DFT results

HSE06 gives Cl on O's site next to Ga on Zr's site in monoclinic ZrO2 [P21/c] (charge -1, spin 1/2, on the O site with 3 Zr at a mean 2.09 Å, about C1 symmetry, nucleus: Zr with 7 O at 2.05 to 2.30 Å, 5.64 Å from the atom with the most spin) (remark: hardly checked against measurements for such a metal; this charge is never the stable one; the orbital term is left out, and may be large; the isotropic part lacks core polarization) an axial ⁹¹Zr hyperfine coupling b (A∥ = a + 2b) of 0.39 MHz.